N on C's site with added H near the interface of nitrided SiO2 on the polar faces of 4H-SiC, 1.4 Å into the 4H-SiC from interface 1, the Si face, (0001), of 4H-SiC against nitrided SiO2 by HSE06 hybrid DFT (remark: one site in one model; a metastable level; its depth differs with its charge; this method missed its lab check) -> transition level above valence band of 4H-SiC (+2/+1) 2.85 eV, transition level above valence band of 4H-SiC (+1/0) 1.42 eV